Relaxed structures from a DFT study of Hf at the Σ5 (001) twist grain boundary in fcc Cu

They can include metastable forms and reference structures, such as a clean host or a free molecule. Learned potentials proposed many of the starting structures, and made any amorphous part.

A periodic cell (Cu149Hf), relaxed in r2SCAN with the first 20 atoms held:
150
Lattice="5.6536 5.6536 0 -5.6536 5.6536 0 -2.8221 -0.5261 27.4167" pbc="T T T"
Cu 0.778 2.521 0.184
Cu -0.217 4.824 0.183
Cu -3.695 6.005 0.18
Cu 1.959 6.004 0.18
Cu -1.391 6.999 0.187
Cu 4.263 6.999 0.187
Cu 0.778 8.175 0.184
Cu -0.217 10.479 0.183
Cu -1.39 2.632 25.441
Cu -3.695 3.625 25.447
Cu -5.87 4.803 25.442
Cu -0.216 4.804 25.442
Cu -4.876 7.107 25.445
Cu 0.778 7.106 25.445
Cu -1.39 8.286 25.441
Cu -3.695 9.279 25.447
Cu -2.543 0.307 25.665
Cu -2.543 5.96 25.665
Cu -5.37 3.142 27.379
Cu 0.284 3.142 27.379
Cu -0.895 3.118 1.912
Cu -4.236 4.23 1.915
Cu 1.416 4.231 1.914
Cu -2.009 5.345 1.91
Cu 3.645 5.345 1.912
Cu -3.122 7.655 1.914
Cu 2.532 7.655 1.913
Cu -0.895 8.772 1.91
Cu 0.263 0.846 1.977
Cu 0.263 6.499 1.976
Cu -1.461 1.413 3.71
Cu 0.806 2.552 3.711
Cu -2.584 3.674 3.716
Cu 3.068 3.673 3.714
Cu -0.325 4.796 3.71
Cu -3.707 5.936 3.712
Cu 1.948 5.935 3.71
Cu -1.461 7.066 3.707
Cu 0.807 8.206 3.708
Cu -0.325 10.451 3.709
Cu 0.22 0.847 5.487
Cu -0.91 3.108 5.498
Cu -4.301 4.244 5.495
Cu 1.356 4.239 5.493
Cu -2.038 5.368 5.495
Cu 3.617 5.367 5.495
Cu 0.223 6.5 5.484
Cu -3.171 7.634 5.495
Cu 2.485 7.636 5.491
Cu -0.911 8.764 5.491
Cu -1.493 1.406 7.279
Cu 0.764 2.543 7.278
Cu -2.625 3.68 7.279
Cu 3.033 3.673 7.28
Cu -0.355 4.806 7.275
Cu -3.762 5.943 7.275
Cu 1.902 5.938 7.263
Cu -1.49 7.062 7.266
Cu 0.763 8.201 7.263
Cu -0.363 10.461 7.285
Cu -2.074 5.393 9.046
Cu 2.433 7.627 9.033
Cu -0.952 3.112 9.053
Cu -4.341 4.247 9.059
Cu 1.321 4.248 9.05
Cu 3.566 5.36 9.069
Cu -5.476 6.509 9.082
Cu 0.199 6.506 9.056
Cu -3.209 7.63 9.052
Cu -0.937 8.743 9.054
Cu -1.597 1.427 10.844
Cu -2.674 3.693 10.801
Cu -6.059 4.789 10.822
Cu -0.405 4.841 10.799
Cu -2.676 9.266 10.847
Cu 0.722 2.555 10.851
Cu 1.869 5.911 10.895
Cu -3.78 5.981 10.877
Cu -1.507 7.102 10.868
Cu 0.801 8.156 10.864
Cu -1.097 3.286 12.589
Cu -4.267 4.205 12.607
Cu 1.151 4.193 12.63
Cu -2.109 5.449 12.602
Cu -0.789 8.804 12.634
Cu 3.427 5.098 12.678
Cu 0.137 6.483 12.659
Hf -5.639 6.535 12.849
Cu -3.117 1.856 12.858
Cu -3.113 7.725 12.867
Cu -0.269 4.846 14.604
Cu -5.865 4.666 14.701
Cu -1.284 2.528 14.827
Cu -3.505 3.645 14.775
Cu 2.148 3.749 14.766
Cu -2.556 5.962 14.84
Cu 3.222 6.014 14.83
Cu 0.953 7.111 14.801
Cu -1.374 8.089 14.805
Cu -4.619 7.205 15.017
Cu 1.491 5.4 16.545
Cu -0.75 0.847 16.578
Cu -3.026 2.007 16.607
Cu 0.36 3.219 16.591
Cu -1.897 4.266 16.574
Cu -4.187 5.334 16.577
Cu -0.759 6.473 16.567
Cu 0.353 8.744 16.576
Cu -1.878 9.911 16.575
Cu -2.975 7.681 16.674
Cu -4.741 7.092 18.349
Cu -2.472 0.302 18.355
Cu -1.338 2.57 18.359
Cu -3.614 3.684 18.37
Cu 2.047 3.718 18.371
Cu -5.868 4.815 18.371
Cu -0.219 4.834 18.383
Cu -2.483 5.944 18.368
Cu 0.917 7.07 18.37
Cu -1.317 8.215 18.387
Cu -3.056 1.994 20.14
Cu -1.929 4.256 20.148
Cu -4.191 5.39 20.142
Cu -6.446 6.524 20.137
Cu -3.061 7.656 20.137
Cu -1.923 9.915 20.147
Cu -5.311 3.125 20.166
Cu 0.336 3.129 20.153
Cu 1.469 5.389 20.154
Cu -0.8 6.52 20.151
Cu -2.506 0.303 21.916
Cu -1.385 2.561 21.925
Cu -3.629 3.693 21.93
Cu -5.899 4.834 21.926
Cu -0.247 4.831 21.929
Cu -2.513 5.957 21.914
Cu -4.769 7.08 21.923
Cu 0.886 7.077 21.93
Cu -1.388 8.217 21.928
Cu -3.631 9.347 21.931
Cu -3.081 1.973 23.719
Cu -5.35 3.129 23.657
Cu 0.302 3.128 23.656
Cu -1.971 4.285 23.717
Cu -4.196 5.4 23.721
Cu 1.459 5.4 23.723
Cu -6.507 6.512 23.715
Cu -0.856 6.512 23.714
Cu -3.083 7.625 23.72
Cu -1.97 9.939 23.717

A slab (Cu149Hf), relaxed in r2SCAN with the first 20 atoms held:
150
Lattice="5.6536 5.6536 0 -5.6536 5.6536 0 0 0 38.16" pbc="T T F"
Cu 0.785 1.468 17.111
Cu -1.386 2.646 17.111
Cu 1.963 3.638 17.111
Cu -0.207 4.817 17.111
Cu 0.785 7.121 17.111
Cu -1.386 8.3 17.111
Cu 1.963 9.292 17.111
Cu -0.207 10.47 17.111
Cu -2.538 5.969 17.332
Cu 3.116 5.969 17.332
Cu 0.289 3.142 19.046
Cu 0.289 8.796 19.046
Cu -3.035 4.294 19.266
Cu 2.619 4.294 19.266
Cu -0.863 5.473 19.266
Cu 4.791 5.473 19.266
Cu -4.213 6.466 19.266
Cu 1.441 6.465 19.266
Cu -2.042 7.644 19.266
Cu 3.612 7.644 19.266
Cu 0.855 1.446 6.489
Cu -1.407 2.577 6.489
Cu -3.669 3.708 6.489
Cu 1.985 3.708 6.489
Cu -0.277 4.839 6.489
Cu -2.538 5.969 6.489
Cu 3.116 5.969 6.489
Cu 0.855 7.099 6.489
Cu -1.407 8.23 6.489
Cu -0.277 10.492 6.489
Cu -0.842 0.881 8.22
Cu 0.289 3.142 8.219
Cu -1.972 4.272 8.22
Cu 3.682 4.272 8.22
Cu -4.234 5.403 8.22
Cu 1.42 5.403 8.22
Cu -0.841 6.535 8.22
Cu -3.103 7.665 8.22
Cu 2.55 7.666 8.22
Cu 0.289 8.796 8.22
Cu 0.853 1.447 10.013
Cu -1.407 2.578 10.013
Cu -3.669 3.707 10.014
Cu 1.984 3.706 10.014
Cu -0.276 4.837 10.014
Cu -2.538 5.969 10.012
Cu 3.116 5.969 10.012
Cu 0.854 7.1 10.013
Cu -1.406 8.231 10.013
Cu -0.276 10.491 10.014
Cu -0.842 0.883 11.797
Cu 0.289 3.142 11.808
Cu -1.971 4.273 11.797
Cu 3.682 4.273 11.796
Cu -4.234 5.402 11.797
Cu 1.42 5.402 11.796
Cu -0.842 6.536 11.797
Cu -3.105 7.664 11.797
Cu 2.549 7.665 11.797
Cu 0.289 8.796 11.807
Cu 0.855 1.438 13.584
Cu -1.416 2.576 13.584
Cu -3.661 3.708 13.582
Cu 1.993 3.708 13.583
Cu -0.277 4.846 13.583
Cu -2.538 5.969 13.573
Cu 3.116 5.969 13.573
Cu 0.855 7.091 13.583
Cu -1.416 8.23 13.582
Cu -0.277 10.5 13.582
Cu 0.289 3.142 15.318
Cu 0.289 8.796 15.317
Cu -0.867 0.871 15.381
Cu -1.982 4.298 15.381
Cu 3.671 4.298 15.381
Cu -4.209 5.413 15.38
Cu 1.445 5.413 15.381
Cu -0.867 6.525 15.38
Cu -3.093 7.64 15.382
Cu 2.559 7.64 15.381
Cu -0.267 1.472 20.997
Cu 1.961 2.585 21.002
Cu -1.384 3.699 21.003
Cu -4.808 4.814 21.002
Cu 0.844 4.814 21.001
Cu -0.267 7.126 20.997
Cu 1.96 8.241 21.003
Cu -1.382 9.352 21.001
Cu -2.537 5.969 21.066
Cu 3.116 5.971 21.064
Cu -1.972 2.022 22.806
Cu 0.286 3.14 22.811
Cu -3.104 4.266 22.81
Cu 2.55 4.266 22.802
Cu -0.836 5.403 22.806
Cu 4.823 5.407 22.8
Cu -4.242 6.534 22.806
Cu 1.409 6.538 22.8
Cu -1.968 7.671 22.801
Cu 0.291 8.797 22.816
Cu -0.278 1.447 24.595
Cu 1.991 2.575 24.586
Cu -1.409 3.713 24.605
Cu -4.796 4.836 24.605
Cu 0.855 4.832 24.586
Cu -2.541 5.968 24.595
Cu 3.109 5.971 24.576
Cu -0.277 7.101 24.595
Cu 1.988 8.232 24.605
Cu -1.406 9.37 24.586
Cu -1.966 2.005 26.386
Cu 0.31 3.144 26.369
Cu -3.102 4.275 26.416
Cu 2.552 4.275 26.388
Cu -0.834 5.413 26.385
Cu 4.79 5.406 26.368
Cu -4.241 6.541 26.385
Cu 1.422 6.515 26.367
Cu -1.974 7.685 26.367
Cu 0.281 8.79 26.387
Cu -0.276 1.447 28.186
Cu 1.963 2.595 28.199
Cu -1.354 3.702 28.159
Cu 0.872 4.862 28.198
Cu -2.529 6.022 28.158
Cu 3.138 5.954 28.2
Cu -0.276 7.101 28.186
Cu 1.977 8.18 28.158
Cu -1.425 9.341 28.198
Cu 0.802 10.501 28.158
Cu -1.902 1.939 30.032
Cu 0.247 3.213 30.025
Cu 2.55 4.274 30.006
Cu 4.855 5.336 30.025
Cu -0.767 5.478 30.032
Cu -4.304 6.612 30.032
Cu 1.487 6.577 30.026
Cu -2.04 7.625 30.026
Cu 0.216 8.724 30.032
Hf -3.103 4.276 30.081
Cu -0.276 1.448 31.788
Cu 1.932 2.626 31.769
Cu 0.902 4.892 31.771
Cu 3.169 5.922 31.768
Cu -0.276 7.101 31.788
Cu -1.455 9.31 31.77
Cu -1.332 3.726 31.907
Cu -2.555 6.045 31.908
Cu 2.002 8.158 31.907
Cu 0.779 10.477 31.907

A slab (Cu149Hf), relaxed in r2SCAN with the first 20 atoms held:
150
Lattice="5.6536 5.6536 0 -5.6536 5.6536 0 0 0 38.16" pbc="T T F"
Cu 0.785 1.468 17.111
Cu -1.386 2.646 17.111
Cu 1.963 3.638 17.111
Cu -0.207 4.817 17.111
Cu 0.785 7.121 17.111
Cu -1.386 8.3 17.111
Cu 1.963 9.292 17.111
Cu -0.207 10.47 17.111
Cu -2.538 5.969 17.332
Cu 3.116 5.969 17.332
Cu 0.289 3.142 19.046
Cu 0.289 8.796 19.046
Cu -3.035 4.294 19.266
Cu 2.619 4.294 19.266
Cu -0.863 5.473 19.266
Cu 4.791 5.473 19.266
Cu -4.213 6.466 19.266
Cu 1.441 6.465 19.266
Cu -2.042 7.644 19.266
Cu 3.612 7.644 19.266
Cu 0.854 1.446 6.489
Cu -1.407 2.577 6.489
Cu -3.669 3.708 6.489
Cu 1.985 3.708 6.489
Cu -0.277 4.839 6.489
Cu -2.538 5.969 6.489
Cu 3.115 5.969 6.489
Cu 0.854 7.1 6.489
Cu -1.408 8.23 6.489
Cu -0.277 10.492 6.489
Cu -0.842 0.881 8.22
Cu 0.289 3.142 8.22
Cu -1.973 4.273 8.22
Cu 3.681 4.273 8.22
Cu -4.235 5.404 8.22
Cu 1.419 5.404 8.22
Cu -0.842 6.535 8.22
Cu -3.104 7.666 8.22
Cu 2.55 7.666 8.22
Cu 0.289 8.796 8.22
Cu 0.853 1.447 10.014
Cu -1.407 2.578 10.014
Cu -3.669 3.707 10.014
Cu 1.984 3.707 10.014
Cu -0.276 4.838 10.014
Cu -2.538 5.969 10.012
Cu 3.115 5.969 10.012
Cu 0.853 7.101 10.014
Cu -1.407 8.232 10.014
Cu -0.276 10.491 10.014
Cu -0.842 0.883 11.797
Cu 0.289 3.142 11.807
Cu -1.971 4.273 11.797
Cu 3.682 4.273 11.798
Cu -4.234 5.402 11.797
Cu 1.419 5.402 11.797
Cu -0.842 6.536 11.797
Cu -3.105 7.665 11.797
Cu 2.549 7.665 11.797
Cu 0.289 8.796 11.808
Cu 0.854 1.438 13.583
Cu -1.415 2.577 13.584
Cu -3.661 3.708 13.583
Cu 1.993 3.708 13.583
Cu -0.277 4.846 13.583
Cu -2.538 5.969 13.573
Cu 3.115 5.969 13.573
Cu 0.855 7.092 13.583
Cu -1.415 8.23 13.583
Cu -0.277 10.5 13.583
Cu 0.289 3.142 15.318
Cu 0.289 8.796 15.317
Cu -0.867 0.871 15.381
Cu -1.983 4.298 15.381
Cu 3.671 4.298 15.38
Cu -4.209 5.414 15.381
Cu 1.445 5.413 15.381
Cu -0.867 6.525 15.381
Cu -3.094 7.64 15.381
Cu 2.56 7.64 15.382
Cu -0.267 1.471 21.001
Cu 1.96 2.587 21
Cu -1.383 3.698 21.001
Cu -4.809 4.813 21
Cu 0.844 4.813 21.001
Cu -0.267 7.125 20.999
Cu 1.961 8.24 21.001
Cu -1.382 9.352 21
Cu -2.537 5.968 21.065
Cu 3.116 5.969 21.063
Cu -1.971 2.019 22.804
Cu 0.289 3.142 22.814
Cu -3.104 4.265 22.804
Cu 2.55 4.265 22.803
Cu -0.834 5.403 22.804
Cu 4.82 5.402 22.802
Cu -4.242 6.535 22.801
Cu 1.412 6.535 22.801
Cu -1.972 7.674 22.802
Cu 0.289 8.795 22.813
Cu -0.277 1.447 24.595
Cu 1.984 2.573 24.593
Cu -1.407 3.709 24.596
Cu -4.796 4.84 24.593
Cu 0.855 4.838 24.595
Cu -2.538 5.968 24.584
Cu 3.114 5.971 24.583
Cu -0.275 7.097 24.593
Cu 1.986 8.228 24.594
Cu -1.407 9.362 24.597
Cu -1.971 2.013 26.385
Cu 0.287 3.144 26.387
Cu -3.099 4.271 26.385
Cu 2.549 4.271 26.374
Cu -0.844 5.402 26.385
Cu 4.81 5.408 26.374
Cu -4.232 6.533 26.383
Cu 1.421 6.533 26.383
Cu -1.972 7.66 26.374
Cu 0.293 8.797 26.376
Cu -0.275 1.445 28.174
Cu 1.992 2.585 28.163
Cu -1.407 3.707 28.192
Cu -4.804 4.83 28.163
Cu 0.855 4.839 28.174
Cu -2.538 5.969 28.175
Cu 3.125 5.963 28.165
Cu -0.284 7.105 28.163
Cu 1.986 8.229 28.174
Cu -1.407 9.361 28.155
Cu -4.234 6.534 29.928
Cu 1.42 6.534 29.926
Cu -1.955 2.01 29.986
Cu 0.291 3.158 29.987
Cu -3.104 4.255 29.987
Cu 2.576 4.292 29.968
Cu -0.857 5.403 29.987
Cu 4.833 5.378 29.969
Cu -1.992 7.689 29.969
Cu 0.265 8.776 29.967
Cu -0.163 1.343 31.716
Cu 1.93 2.67 31.749
Cu -4.743 4.743 31.749
Cu 0.957 4.952 31.714
Cu 3.21 6.023 31.748
Cu -2.649 6.07 31.716
Cu -0.369 7.045 31.748
Cu 1.884 8.115 31.713
Cu -1.406 9.36 31.729
Hf -1.406 3.706 32.014

A slab (Cu150Hf), relaxed in r2SCAN with the first 20 atoms held:
151
Lattice="5.6536 5.6536 0 -5.6536 5.6536 0 0 0 38.16" pbc="T T F"
Cu 0.785 1.468 17.111
Cu -1.386 2.646 17.111
Cu 1.963 3.638 17.111
Cu -0.207 4.817 17.111
Cu 0.785 7.121 17.111
Cu -1.386 8.3 17.111
Cu 1.963 9.292 17.111
Cu -0.207 10.47 17.111
Cu -2.538 5.969 17.332
Cu 3.116 5.969 17.332
Cu 0.289 3.142 19.046
Cu 0.289 8.796 19.046
Cu -3.035 4.294 19.266
Cu 2.619 4.294 19.266
Cu -0.863 5.473 19.266
Cu 4.791 5.473 19.266
Cu -4.213 6.466 19.266
Cu 1.441 6.465 19.266
Cu -2.042 7.644 19.266
Cu 3.612 7.644 19.266
Cu 0.854 1.446 6.489
Cu -1.407 2.576 6.489
Cu -3.669 3.708 6.489
Cu 1.985 3.708 6.489
Cu -0.277 4.839 6.489
Cu -2.538 5.969 6.49
Cu 3.116 5.969 6.489
Cu 0.855 7.099 6.489
Cu -1.407 8.23 6.489
Cu -0.277 10.492 6.489
Cu -0.842 0.881 8.22
Cu 0.289 3.142 8.22
Cu -1.972 4.272 8.22
Cu 3.681 4.272 8.22
Cu -4.235 5.403 8.22
Cu 1.419 5.403 8.22
Cu -0.842 6.535 8.22
Cu -3.104 7.666 8.22
Cu 2.55 7.665 8.22
Cu 0.289 8.796 8.22
Cu 0.853 1.447 10.014
Cu -1.407 2.578 10.014
Cu -3.67 3.706 10.014
Cu 1.984 3.707 10.014
Cu -0.276 4.838 10.014
Cu -2.538 5.969 10.012
Cu 3.116 5.969 10.012
Cu 0.853 7.1 10.014
Cu -1.407 8.231 10.014
Cu -0.276 10.491 10.014
Cu -0.842 0.882 11.798
Cu 0.289 3.142 11.807
Cu -1.971 4.273 11.797
Cu 3.683 4.273 11.797
Cu -4.234 5.402 11.797
Cu 1.42 5.402 11.797
Cu -0.842 6.536 11.797
Cu -3.105 7.665 11.797
Cu 2.549 7.665 11.797
Cu 0.289 8.796 11.808
Cu 0.855 1.438 13.583
Cu -1.416 2.577 13.583
Cu -3.661 3.708 13.583
Cu 1.993 3.708 13.583
Cu -0.277 4.846 13.583
Cu -2.538 5.969 13.573
Cu 3.116 5.969 13.573
Cu 0.854 7.092 13.584
Cu -1.416 8.23 13.584
Cu -0.276 10.5 13.583
Cu 0.288 3.142 15.317
Cu 0.288 8.796 15.318
Cu -0.867 0.871 15.38
Cu -1.982 4.298 15.382
Cu 3.671 4.298 15.381
Cu -4.209 5.413 15.381
Cu 1.444 5.413 15.38
Cu -0.867 6.525 15.38
Cu -3.094 7.64 15.38
Cu 2.56 7.639 15.381
Cu -0.266 1.472 20.997
Cu 1.961 2.587 21.002
Cu -1.383 3.7 21.002
Cu -4.809 4.814 21.002
Cu 0.844 4.814 21.001
Cu -0.267 7.127 20.997
Cu 1.961 8.24 21.002
Cu -1.383 9.353 21.002
Cu -2.538 5.97 21.064
Cu 3.116 5.97 21.065
Cu -1.969 2.019 22.803
Cu 0.29 3.143 22.812
Cu -3.105 4.267 22.805
Cu 2.55 4.267 22.803
Cu -0.832 5.408 22.802
Cu 4.821 5.406 22.805
Cu -4.243 6.538 22.805
Cu 1.409 6.536 22.803
Cu -1.97 7.674 22.804
Cu 0.287 8.796 22.814
Cu -0.275 1.451 24.6
Cu 1.988 2.584 24.596
Cu -1.403 3.713 24.587
Cu -4.799 4.838 24.595
Cu 0.856 4.838 24.599
Cu -2.54 5.972 24.581
Cu 3.111 5.969 24.584
Cu -0.278 7.101 24.602
Cu 1.986 8.228 24.589
Cu -1.407 9.368 24.599
Cu -1.979 2.015 26.363
Cu 0.294 3.149 26.394
Cu -3.098 4.27 26.375
Cu 2.55 4.283 26.397
Cu -0.852 5.397 26.376
Cu 4.809 5.412 26.38
Cu -4.22 6.543 26.371
Cu 1.417 6.529 26.39
Cu -1.977 7.672 26.381
Cu 0.296 8.798 26.379
Cu -0.271 1.454 28.145
Cu -4.766 4.869 28.139
Cu -0.308 7.093 28.147
Cu 2.017 2.591 28.208
Cu -1.446 3.667 28.174
Cu 0.848 4.841 28.204
Cu -2.518 5.958 28.187
Cu 3.121 5.993 28.203
Cu 1.975 8.219 28.183
Cu -1.411 9.381 28.179
Cu 0.209 3.072 29.908
Cu 4.982 5.52 29.944
Cu 0.228 8.884 29.9
Cu -3.154 4.24 29.96
Cu -0.845 5.25 30.01
Cu -4.115 6.611 30.004
Cu 1.255 6.62 29.966
Cu -1.855 7.563 30.049
Cu 3.54 7.474 30.183
Hf 2.626 4.362 30.334
Cu -0.017 1.721 31.819
Cu -1.693 3.55 31.779
Cu -4.801 4.982 31.777
Cu -2.529 5.821 31.756
Cu 1.655 8.372 31.77
Cu -0.289 6.722 31.878
Cu 2.28 2.425 32.04
Cu -1.044 8.972 31.977
Cu 0.554 4.25 32.056
Cu 4.188 5.599 32.269
Cu 1.973 6.103 32.321

A slab (Cu150), relaxed in r2SCAN with the first 20 atoms held:
150
Lattice="5.6536 5.6536 0 -5.6536 5.6536 0 0 0 38.16" pbc="T T F"
Cu 0.785 1.468 17.111
Cu -1.386 2.646 17.111
Cu 1.963 3.638 17.111
Cu -0.207 4.817 17.111
Cu 0.785 7.121 17.111
Cu -1.386 8.3 17.111
Cu 1.963 9.292 17.111
Cu -0.207 10.47 17.111
Cu -2.538 5.969 17.332
Cu 3.116 5.969 17.332
Cu 0.289 3.142 19.046
Cu 0.289 8.796 19.046
Cu -3.035 4.294 19.266
Cu 2.619 4.294 19.266
Cu -0.863 5.473 19.266
Cu 4.791 5.473 19.266
Cu -4.213 6.466 19.266
Cu 1.441 6.465 19.266
Cu -2.042 7.644 19.266
Cu 3.612 7.644 19.266
Cu 0.855 1.446 6.49
Cu -1.407 2.576 6.489
Cu -3.668 3.708 6.49
Cu 1.985 3.708 6.49
Cu -0.277 4.838 6.489
Cu -2.538 5.969 6.49
Cu 3.116 5.969 6.49
Cu 0.855 7.099 6.49
Cu -1.407 8.23 6.49
Cu -0.277 10.492 6.49
Cu -0.842 0.881 8.221
Cu 0.289 3.142 8.22
Cu -1.972 4.272 8.221
Cu 3.681 4.272 8.221
Cu -4.234 5.403 8.221
Cu 1.419 5.403 8.22
Cu -0.841 6.534 8.221
Cu -3.104 7.665 8.221
Cu 2.55 7.665 8.22
Cu 0.289 8.796 8.22
Cu 0.854 1.447 10.014
Cu -1.407 2.578 10.014
Cu -3.669 3.706 10.014
Cu 1.984 3.707 10.014
Cu -0.275 4.838 10.014
Cu -2.538 5.969 10.012
Cu 3.115 5.969 10.012
Cu 0.854 7.1 10.014
Cu -1.406 8.231 10.014
Cu -0.276 10.491 10.014
Cu -0.842 0.882 11.797
Cu 0.289 3.142 11.807
Cu -1.971 4.273 11.797
Cu 3.683 4.273 11.798
Cu -4.234 5.402 11.797
Cu 1.42 5.402 11.798
Cu -0.842 6.536 11.798
Cu -3.104 7.665 11.797
Cu 2.549 7.665 11.798
Cu 0.289 8.796 11.808
Cu 0.854 1.438 13.583
Cu -1.415 2.576 13.583
Cu -3.661 3.708 13.583
Cu 1.993 3.707 13.583
Cu -0.277 4.846 13.584
Cu -2.538 5.969 13.573
Cu 3.116 5.969 13.573
Cu 0.854 7.092 13.584
Cu -1.415 8.23 13.584
Cu -0.277 10.5 13.584
Cu 0.289 3.142 15.318
Cu 0.289 8.796 15.318
Cu -0.867 0.871 15.381
Cu -1.982 4.298 15.381
Cu 3.671 4.298 15.381
Cu -4.209 5.413 15.381
Cu 1.444 5.413 15.381
Cu -0.867 6.525 15.381
Cu -3.094 7.639 15.381
Cu 2.56 7.64 15.381
Cu -0.266 1.47 21.001
Cu 1.959 2.585 21.002
Cu -1.384 3.698 21.001
Cu -4.809 4.814 21.001
Cu 0.844 4.813 21.003
Cu -0.268 7.124 21.002
Cu 1.96 8.241 21.003
Cu -1.383 9.352 21.002
Cu -2.54 5.97 21.064
Cu 3.116 5.97 21.066
Cu -1.972 2.021 22.803
Cu 0.287 3.141 22.815
Cu -3.105 4.267 22.808
Cu 2.549 4.264 22.803
Cu -0.837 5.402 22.802
Cu 4.82 5.403 22.805
Cu -4.244 6.534 22.809
Cu 1.41 6.535 22.803
Cu -1.974 7.673 22.805
Cu 0.288 8.796 22.812
Cu -0.283 1.447 24.601
Cu 1.983 2.579 24.596
Cu -1.407 3.711 24.602
Cu -4.803 4.833 24.6
Cu 0.854 4.841 24.592
Cu -2.539 5.971 24.59
Cu 3.114 5.967 24.581
Cu -0.278 7.101 24.594
Cu 1.986 8.226 24.594
Cu -1.409 9.361 24.598
Cu -1.975 2.009 26.382
Cu 0.291 3.149 26.389
Cu -3.104 4.272 26.388
Cu 2.547 4.277 26.388
Cu -0.842 5.413 26.382
Cu 4.803 5.4 26.388
Cu -4.24 6.532 26.371
Cu 1.423 6.529 26.388
Cu -1.978 7.669 26.387
Cu 0.291 8.786 26.384
Cu -0.277 1.447 28.164
Cu 1.986 2.59 28.173
Cu -1.401 3.716 28.166
Cu -4.812 4.834 28.165
Cu 0.874 4.838 28.187
Cu -2.549 5.974 28.165
Cu 3.112 5.952 28.189
Cu -0.278 7.098 28.178
Cu 1.989 8.224 28.178
Cu -1.429 9.362 28.174
Cu -1.969 2.009 29.948
Cu 0.319 3.158 29.942
Cu 4.782 5.393 29.945
Cu -4.241 6.541 29.944
Cu -1.99 7.679 29.948
Cu 0.27 8.794 29.948
Cu -3.112 4.271 29.958
Cu -0.831 5.406 29.951
Cu 1.436 6.515 29.959
Cu -1.469 9.371 31.643
Cu -0.265 1.46 31.663
Cu 1.997 2.595 31.652
Cu -1.387 3.722 31.669
Cu 0.9 4.784 31.664
Cu 3.157 5.938 31.681
Cu -2.566 5.969 31.673
Cu -0.322 7.117 31.695
Cu 2.004 8.266 31.701
Cu 0.816 10.49 31.672
Cu 1.424 6.51 33.203
